Calculated properties

HSE06 run on an adatom of Hf on free-standing monolayer 1T-PtSe2 (remark: depends on the cell's size; the same atoms are lower as another defect; such values missed their lab check) finished: ε(−1/0) − Ev = 1.78 eV, Ec − ε(−1/0) = 0.20 eV, (0/-1) charge transition level relative to the vacuum level = -4.35 eV
r2SCAN with HSE06 band edges run on α-quartz SiO2 (P3221), Re on Si's site (remark: spin-orbit coupling matters here, and is left out; less sure for a partly filled d or f shell; a charge may not be stable; an unsure finite-size correction; the host's gap may be too narrow) finished: ε(−3/−2) − Ev = 7.78 eV, Ec − ε(−3/−2) = 0.01 eV
G₀W₀@r2SCAN + r2SCAN relaxation energies run on ordered Hf0.5Zr0.5O2 (P-1), N(O), ordered alloy, Wyckoff 2i, site environment 1 Hf + 2 Zr + 1 O, d_avg = 2.20 Å (remark: an unsure finite-size correction; the host's gap may be too narrow; not converged with the cell's size; not checked against measurements) finished: ε(+4/+5) − Ev = 0.56 eV, ε(+2/+4) − Ev = 1.38 eV
G₀W₀@r2SCAN + r2SCAN relaxation energies run on alpha-silicon nitride, Se(N), at the 6c position, 3 × Si at ⟨d⟩ = 1.73 Å (remark: a charge may not be stable; the host's gap may be too narrow; not converged with the cell's size; not checked against measurements) finished: ε(−2/−1) − Ev = 5.53 eV
PBEsol on r2SCAN geometries run on interstitial Co in amorphous Al2O3, mean over the most stable site of each cell (remark: not checked against measurements; a learned potential made the glass; this method may prefer other sites) finished: ε(0/+1) − Ev = 3.05 eV, ε(−1/0) − Ev = 3.21 eV
DD-RSH-CAM run on C (Fd-3m), interstitial F (remark: a lower state may be missing; not converged with the cell's size; this method missed its lab check) finished: ε(−1/0) − Ev = 5.17 eV, Ec − ε(−1/0) = 0.39 eV
G₀W₀@r2SCAN + r2SCAN relaxation energies run on rutile SnO2 (P42/mnm), interstitial Au (remark: a lower state may be missing; spin-orbit coupling matters here, and is left out; less sure for a partly filled d or f shell; the host's gap may be too narrow; not converged with the cell's size; not checked against measurements) finished: ε(+1/+2) − Ev = 1.62 eV
DD-RSH-CAM + a hydrogenic model with r2SCAN's band mass run on beta-MoSi2 (P6222), interstitial Co (remark: an unsure finite-size correction; a lower state may be missing; less sure for a partly filled d or f shell; this method missed its lab check) finished: ε(−1/0) − Ev = 0.00 eV, Ec − ε(−1/0) = 0.36 eV
r2SCAN+rVV10 run on W adatom on free-standing monolayer 2H-MoSe2 (remark: the same atoms are lower as another defect; such values missed their lab check) finished: ε(−1/0) − Ev = 1.33 eV, Ec − ε(−1/0) = 0.24 eV, (0/-1) charge transition level relative to the vacuum level = -4.25 eV
r2SCAN+rVV10 run on adsorbed O atom on suspended monolayer SnS with the puckered, black-phosphorus-like structure (remark: one charge is never the lowest in HSE06 (negative U); such values missed their lab check) finished: ε(0/+1) − Ev = -0.09 eV, Ec − ε(0/+1) = 1.96 eV, (+1/0) charge transition level relative to the vacuum level = -5.04 eV, ε(−1/0) − Ev = 1.63 eV, Ec − ε(−1/0) = 0.24 eV, (0/-1) charge transition level relative to the vacuum level = -3.33 eV
dielectric-dependent range-separated hybrid r2SCAN run on Nb on Hf's site beside a vacancy of S in free-standing monolayer 1T-HfS2 (remark: such values missed their lab check) finished: ε(+1/+2) − Ev = 1.50 eV, Ec − ε(+1/+2) = 1.56 eV, (+2/+1) charge transition level relative to the vacuum level = -6.00 eV, ε(0/+1) − Ev = 1.99 eV, Ec − ε(0/+1) = 1.06 eV, (+1/0) charge transition level relative to the vacuum level = -5.50 eV
HSE06 run on trigonal LN, Na(Nb) (remark: not converged with the cell's size; the carriers may be the host's own; a charge may not be stable; the host's gap is unsure) finished: ε(+3/+4) − Ev = 0.88 eV, Ec − ε(+3/+4) = 4.35 eV
DD-r2SCAN run on zinc-blende InP (F-43m), Ga on P's site, net spin 0 μB at charge +4 and 1 μB at charge +3, in a metastable form at charge +3 (remark: it has rearranged away from the named sites; one charge is never the lowest (negative U)) finished: ε(+3/+4) − Ev = 0.33 eV, Ec − ε(+3/+4) = 1.15 eV
r2SCAN with HSE06 band edges run on o-hafnia (Pca21), P(O), at the 4a Wyckoff position with 3 Hf + 1 O neighbours, average distance 2.21 Å (remark: the host's gap may be too narrow; this method missed its lab check) finished: ε(+1/+3) − Ev = 2.75 eV, Ec − ε(+1/+3) = 3.33 eV
r2SCAN with HSE06 band edges run on ZrO2 (Pca21), Bi on Zr's site (remark: spin-orbit coupling matters here, and is left out; the host's gap may be too narrow; this method missed its lab check) finished: ε(−1/+1) − Ev = 1.96 eV, Ec − ε(−1/+1) = 3.54 eV
r2SCAN+rVV10 + spin-orbit coupling run on C on S's site in free-standing monolayer 1T-PtS2 (remark: such values missed their lab check) finished: ε(0/+1) − Ev = -0.26 eV, Ec − ε(0/+1) = 2.28 eV, (+1/0) charge transition level relative to the vacuum level = -6.86 eV, ε(−1/0) − Ev = 1.92 eV, Ec − ε(−1/0) = 0.10 eV, (0/-1) charge transition level relative to the vacuum level = -4.68 eV